{"compound": "cubic CuPtSb", "space_group": "F-43m", "system": "neutral point defect V_Cu, 24-atom cell, from the pure elements", "method": "DFT-PBEsol", "defect formation energy [eV]": 0.31}
{"compound": "monoclinic In6Ga", "space_group": "C2/m", "system": "neutral point defect V_Ga, 28-atom cell, In-rich", "method": "MACE-MPA-0 (machine-learned potential)", "remark": "doubtful: it relaxed to a cell whose proportions differ from the given one's by over 8%", "defect formation energy [eV]": 0.26}
{"compound": "Sr4Mg3Al", "space_group": "P4/mmm", "system": "neutral Mg vacancy (14-fold site), 32-atom cell, from the pure elements", "method": "DFT-r2SCAN", "defect formation energy [eV]": 0.59}
{"compound": "rhombohedral Ca3RhFeO6", "space_group": "R-3c", "system": "neutral point defect Fe_Rh, 44-atom cell, from the pure elements", "method": "DFT-r2SCAN", "defect formation energy [eV]": -1.18}
{"compound": "monoclinic Sc3SiSe2", "space_group": "C2/c", "system": "neutral point defect V_Sc (site 2 of 2), 36-atom cell, from the pure elements", "method": "DFT-r2SCAN", "remark": "doubtful", "defect formation energy [eV]": 2.85}
{"compound": "In3Ga3PAs5", "space_group": "Pm", "system": "neutral Ga vacancy (site 1 of 3), 24-atom cell, from the pure elements", "method": "DFT-r2SCAN", "remark": "doubtful", "defect formation energy [eV]": 3.78}
{"compound": "triclinic Ag3AsO4 (silver arsenate)", "space_group": "P-1", "system": "neutral point defect V_O (site 2 of 4), 32-atom cell, from the pure elements", "method": "SevenNet-l3i5 (machine-learned potential)", "defect formation energy [eV]": 1.55}
{"compound": "AgGaBr2I2", "space_group": "P1", "system": "neutral Ag-on-I antisite (site 2 of 2), 30-atom cell, from the pure elements", "method": "r2SCAN+rVV10", "defect formation energy [eV]": 2.01}
{"compound": "Rb2CuF5", "space_group": "P4/mmm", "system": "neutral Cu interstitial, 32-atom cell, from the pure elements", "method": "DFT-r2SCAN", "defect formation energy [eV]": -2.32}
{"compound": "cubic RuPd7", "space_group": "Fm-3m", "system": "neutral point defect V_Ru, 32-atom cell, Ru-rich", "method": "MACE-MPA-0 (machine-learned potential)", "defect formation energy [eV]": 0.32}
{"compound": "monoclinic Ca3Cu3Zn8", "space_group": "C2/m", "system": "neutral point defect V_Zn (5-fold site), 28-atom cell, from the pure elements", "method": "DFT (LDA)", "remark": "doubtful: it includes the strain energy of another functional's geometry", "defect formation energy [eV]": 1.15}
{"compound": "Ta5MoN6", "space_group": "P31m", "system": "neutral H interstitial, 36-atom cell, from the pure elements", "method": "DFT-r2SCAN", "defect formation energy [eV]": 1.08}
{"compound": "orthorhombic La5SnGe2", "space_group": "Fmmm", "system": "neutral point defect V_La (8-fold site), 32-atom cell, from the pure elements", "method": "DFT (LDA)", "remark": "doubtful: it includes the strain energy of another functional's geometry", "defect formation energy [eV]": 2.01}
{"compound": "orthorhombic InGa5P2As4", "space_group": "Pmm2", "system": "neutral point defect V_As (site 4 of 4), 24-atom cell, from the pure elements", "method": "MACE-MPA-0 (machine-learned potential)", "defect formation energy [eV]": 1.99}
{"compound": "rhombohedral In5N3P2", "space_group": "R3m", "system": "neutral point defect V_N (site 1 of 3), 30-atom cell, from the pure elements", "method": "DFT-PBEsol", "remark": "doubtful: it relaxed to a cell whose proportions differ from the given one's by over 8%", "defect formation energy [eV]": 1.26}
{"compound": "orthorhombic TaRuPtPd", "space_group": "Pmmm", "system": "neutral point defect Pd_Pt, 32-atom cell, from the pure elements", "method": "BEEF-vdW", "remark": "doubtful: it includes the strain energy of another functional's geometry", "defect formation energy [eV]": 0.49}
{"compound": "BaSrSi", "space_group": "F-43m", "system": "neutral Ba vacancy, 24-atom cell, from the pure elements", "method": "DFT-r2SCAN", "defect formation energy [eV]": 2.44}
{"compound": "cubic Nb2VMo", "space_group": "F-43m", "system": "neutral point defect Mo_Nb (next to 4 Mo and 4 Nb), 32-atom cell, from the pure elements", "method": "vdW-DF-C09", "remark": "doubtful: it includes the strain energy of another functional's geometry", "defect formation energy [eV]": -0.21}
{"compound": "SrClBr", "space_group": "P4/nmm", "system": "neutral Br-on-Cl antisite, 24-atom cell, from the pure elements", "method": "PET-OMat-S (machine-learned potential)", "defect formation energy [eV]": 0.63}
{"compound": "trigonal Sn2Pt2S3Se5", "space_group": "P3m1", "system": "neutral point defect Sn_i, 48-atom cell, from the pure elements", "method": "vdW-DF-cx", "remark": "doubtful: it includes the strain energy of another functional's geometry", "defect formation energy [eV]": 0.40}
{"compound": "tetragonal Sc2Ir5B2Si", "space_group": "P4/mbm", "system": "neutral point defect V_Sc, 40-atom cell, from the pure elements", "method": "SevenNet-l3i5 (machine-learned potential)", "defect formation energy [eV]": 3.08}
{"compound": "tetragonal Ra2ZrO4", "space_group": "I4/mmm", "system": "neutral point defect V_Ra, 35-atom cell, from the pure elements", "method": "DFT-HSE06", "remark": "doubtful: it includes the strain energy of another functional's geometry", "defect formation energy [eV]": 8.59}
{"compound": "La2Sc2Ge2N", "space_group": "I4/mmm", "system": "neutral Sc vacancy, 35-atom cell, from the pure elements", "method": "DFT-PBEsol", "defect formation energy [eV]": 3.07}
{"compound": "tetragonal Zr2Sb", "space_group": "I4/mmm", "system": "neutral point defect V_Zr (5-fold site), 30-atom cell, Zr-rich", "method": "GAM", "remark": "doubtful: it includes the strain energy of another functional's geometry", "defect formation energy [eV]": 2.57}